First-principles data

* UCo3Be2 (P6/mmm): r2SCAN highest magnetic moment on any atom 1.95 μ_B, magnetization 0.01 T, abs((N_↑ − N_↓)/(N_↑ + N_↓)) at E_F 38 %
* Ba2RuTaO6 (Fm-3m), (211) surface: r2SCAN surface energy 1.4 J m-2